TiN(111), with a full layer of NH in the places of the next N, surface N atom (bonded to 3 Ti, and to Zn of the adsorbate; level with the adsorbate-free surface's top heavy atom) beside the adsorbed product of the step N-H* + ZnEt2 → N-ZnEt* + C2H6, coverage 1.08 per nm² | r2SCAN+rVV10 (remark: an idealized termination; the product may have lower forms) | shortest bond length N-Ti: 1.91 Å | longest bond length N-Ti: 2.01 Å | bond length N-Zn (to the adsorbate): 1.93 Å